DFT results

crystal  symmetry  method  film's extinction coefficient k at 365 nm  film's refractive index n at 365 nm
Fe₇Al₃  R3̄m  r²SCAN+rVV10, with independent particles  2.67  2.17
cuprite-type silver oxide  -  r²SCAN with the gap of HSE06, with independent particles  0.16  3.14